Simulation summary

compound, symmetry, case, functional, remark, result
InAl3N2P2, "Pm, no. 6", "Si substituting for In, substituted fraction x = 1/4", PBEsol, -, calculated maximum gap around the Fermi energy 0.304 eV; calculated energy separation between the highest filled and lowest empty states 0.000 eV
CrMnAl2, "P4mm, no. 99", -, PBEsol+DMFT, -, calculated band gap Eg 0.00 eV
Mg2Ir5ZnB2, P4/mbm, "Pt substituting for Ir (14-fold site), 1 in 20", PBEsol, -, density of states within about 0.4 eV of the Fermi energy 0.359 states/eV per atom
Cs4CrSe3S, "Cm, no. 8", -, r2SCAN, -, magnetization M 0.22 μB per atom
AgAuCuSn, "P21/m, no. 11", "(001) surface plane, 10.4 Å thick layer", PBEsol, -, density of states within about 0.2 eV of the Fermi energy 0.361 states/eV per atom
RuIn3, -, "film, in (100) orientation,, ≈10 Å thick, In → Ga substitution at the outermost In sites", HSE06, -, calculated band gap Eg 0.00 eV
K2MoO3S, "P-1, no. 2", "Se substituting for S, substituted fraction x = 1/4", OFR2, doubtful: it includes the strain energy of another functional's geometry, substitution energy 0.41 eV
MnCoAlB2, "Amm2, no. 38", "(010) surface plane, 7.2 Å thick layer", HSE06, -, magnetization M 0.72 μB per atom